Task: estimate the PBEsol result for the band of the O-H stretch of hydrogen-bonded OH bonded to Si (the highest in wavenumber of 3 such; one mode per cell) at the reacting site before the step O-H* + O-SiMe2(NMe2)* → (O)2SiMe2* + HNMe2 (earlier: SiMe2(NMe2)2 binds at O-H and loses NMe2 as HNMe2) on amorphous SiO<sub>2</sub> surface model (OH coverage = 4.1 nm⁻²) (1.5 nm² supercell) (remark: one small patch, and a learned potential made the glass).
Answer: ⟨d⟩ of the stretching bonds 0.985 Å

Task: estimate the PBEsol result for the band of the antisymmetric Ge-H stretch of GeH3 bonded to Si (2 modes per cell) at the reacting site after the step GeH4(g) → GeH3* + H* (at the two atoms of one dimer (bare Si and bare Si)) on clean Si(001)-2×1 (2.4 nm² cell) (remark: the product may have lower forms).
Answer: ⟨d⟩ of the stretching bonds 1.536 Å

Task: estimate the r2SCAN+rVV10 result for the band of the symmetric N-C stretch of CH3 bonded to N (mixed with the rock of CH3 bonded to N; 3 modes per cell) at the reacting site after the step N-H* + Hf(NMe2)4 → N-Hf(NMe2)3* + HNMe2 on AlN(10-10), with one NH2 on each top Al and one H on each top N (0.9 nm² cell) (remark: the product may have lower forms).
Answer: ⟨d⟩ of the stretching bonds 1.448 Å

Task: estimate the r2SCAN+rVV10 result for the band of the antisymmetric N-H stretch of weakly hydrogen-bonded NH2 bonded to Hf and Si (one mode per cell) at the reacting site after the step N-H* + Hf(OMe)4 → N-Hf(OMe)3* + MeOH on β-Si3N4(0001) with 6.0 NH2 and 6.0 NH per nm² (1.5 nm² cell) (remark: the product may have lower forms).
Answer: ⟨d⟩ of the stretching bonds 1.011 Å, Cartesian force constant of the bonded pair projected onto the bond axis 41.8 eV/Å² and hydrogen-bonded H···N separation 2.30 Å

Task: estimate the r2SCAN+rVV10 result for the band of the Si-Si stretch of SiH bonded to two Cl and Si (mixed with the motion of the slab's own bonds; symmetric Si-Cl stretch of Cl bonded to Si; one mode per cell) at the reacting site after the step SiH2Cl2(g) → SiHCl2* + H* (at the two atoms of one dimer (bare Si and bare Si)) on clean Si0.75Ge0.25(001)-2×1 (2.4 nm² supercell) (remark: the product may have lower forms).
Answer: ⟨d⟩ of the stretching bonds 2.319 Å, Cartesian force constant of the bonded pair projected onto the bond axis 9.9 eV/Å² and relative contribution of the named vibration to the band 30 %

Task: estimate the rev-vdW-DF2 result for the band of the O-H stretch of OH bonded to Ta (3 modes per cell) on amorphous Ta<sub>2</sub>O<sub>5</sub> surface model (OH coverage = 4.7 nm⁻²) (1.3 nm² supercell) (remark: one small patch, and a learned potential made the glass).
Answer: ⟨d⟩ of the stretching bonds 0.971 Å

Task: estimate the PBEsol result for the band of the antisymmetric C-H stretch of CH3 bonded to C (2 modes per cell) at the reacting site before the step Et* + H* → C2H6 (earlier: C2H6 dissociates at a bond to H) on bare Ru(0001) (1.0 nm² cell).
Answer: ⟨d⟩ of the stretching bonds 1.102 Å

Q: What does PBEsol give for the band of the antisymmetric Ir-O stretch of O bonded to three Ir (8 modes per cell) on Ir(111), with a quarter layer of O in fcc hollows (2×2) (1.0 nm² cell)?
A: The ⟨d⟩ of the stretching bonds is 2.036 Å.

Task: estimate the PBEsol result for the band of the Si-H stretch of SiH bonded to Ge (mixed with the Ge-H stretch of GeH bonded to three Ge; one mode per cell) at the reacting site after the step SiH3* → SiH* + H2(g) (at two bonded surface atoms (Ge-SiH3 and Ge-H)) on otherwise H-covered Ge(110) (1.4 nm² cell) (remark: the product may have lower forms).
Answer: ⟨d⟩ of the stretching bonds 1.532 Å

Task: estimate the rev-vdW-DF2 result for the band of the antisymmetric Zn-O stretch of O bonded to four Zn (mixed with the skeletal bend at Zn bonded to two F and two O; skeletal bend at Zn bonded to F and three O; 8 modes per cell) on fluorinated wurtzite ZnO(10-10), with 11.9 F per nm² (1.3 nm² supercell).
Answer: ⟨d⟩ of the stretching bonds 1.966 Å

Task: estimate the r2SCAN+rVV10 result for the band of the O-H stretch of hydrogen-bonded OH bonded to three La (one mode per cell) on hydroxylated hexagonal La2O3(0001), with 10.0 OH per nm² (1.2 nm² cell) (remark: one of several forms of this termination).
Answer: ⟨d⟩ of the stretching bonds 0.992 Å, Cartesian force constant of the bonded pair projected onto the bond axis 34.1 eV/Å² and hydrogen-bonded H···O separation 1.64 Å

Task: estimate the PBEsol result for the band of the symmetric Si-C stretch of CH3 bonded to Si (one mode per cell) at the reacting site after the step O-H* + SiMe3(NMe2) → O-SiMe3* + HNMe2 on hydroxylated m-HfO<sub>2</sub>(001) with 7.6 bridging OH/nm² (1.1 nm² supercell) (remark: the product may have lower forms).
Answer: ⟨d⟩ of the stretching bonds 1.872 Å

Task: estimate the PBEsol result for the band of the Si-H stretch of SiH bonded to three C (one mode per cell) at the reacting site before the step Cl* + H* → HCl(g) (at two neighbouring top atoms (Si-Cl and Si-H)) on otherwise H-covered 4H-SiC(0001) (1.0 nm² cell).
Answer: ⟨d⟩ of the stretching bonds 1.502 Å

Task: estimate the r2SCAN+rVV10 result for the band of the Al-O stretch of OH bonded to two Al (mixed with the motion of the slab's own bonds; one mode per cell) at the reacting site after the step O-HfCl3* + H2O → O-HfCl2(OH)* + HCl (earlier: HfCl4 binds at O-H and loses Cl as HCl) on hydroxyl-terminated α-Al<sub>2</sub>O<sub>3</sub>(0001) (15.3 μ-OH/nm²) (1.4 nm² supercell) (remark: the product may have lower forms).
Answer: ⟨d⟩ of the stretching bonds 1.799 Å and Cartesian force constant of the bonded pair projected onto the bond axis 11.9 eV/Å²

Q: What does rev-vdW-DF2 give for the band of the C-C stretch of CH bonded to two C (mixed with the C-C stretch of CH bonded to two C and Cu; the 2nd highest in wavenumber of 3 such; one mode per cell) at the reacting site after the step aniline → NHPh* + H* (aniline dissociates at a bond to H) on pristine Cu(111) slab (0.9 nm² supercell) (remark: the product may have lower forms)?
A: The ⟨d⟩ of the stretching bonds is 1.401 Å.